{"compound": "Sr₂MnWO₆(001) slab", "space_group": "#14", "system": "outermost layer a half-occupied layer of Sr, subsurface O, from the bulk band edges", "method": "DFT-HSE06", "electron affinity (EA) [eV]": 0.55}
{"compound": "Ba₂La(CO₃)₃F(100) slab", "space_group": "#11", "system": "outermost layer 2 O, subsurface O, from the bulk band edges", "method": "DFT-r2SCAN", "electron affinity (EA) [eV]": 1.26}
{"compound": "Ba2H3Br", "space_group": "P-3m1", "system": "(10-10) surface, ending in half a plane of HBr over BaH, from the bulk band edges", "method": "DFT-HSE06", "electron affinity (EA) [eV]": 1.64}
{"compound": "ZnFe2(AsO4)2(OH)2", "space_group": "P21/c", "system": "(010) surface, ending in O over FeAsO3H, from the bulk band edges", "method": "DFT-HSE06", "electron affinity (EA) [eV]": 5.11}